Calculated properties

PBE gives BiFe2LaO6 (R3, no. 146) an energy of formation of -1.83 eV per atom.